clean Cu(110), surface Cu atom (bonded to 7 Cu, and to C of the adsorbate; 0.1 Å above the adsorbate-free surface's top heavy atom; one of 2 alike) beside the adsorbed product of the step ZnEt2 → ZnEt* + Et*, 0.93 nm⁻² coverage
functional: r2SCAN+rVV10
remark: the product may have lower forms
lower end of the Cu–Cu bond-length range: 2.42 Å
upper end of the Cu–Cu bond-length range: 2.56 Å
length of the Cu-C bond to the adsorbed species: 2.13 Å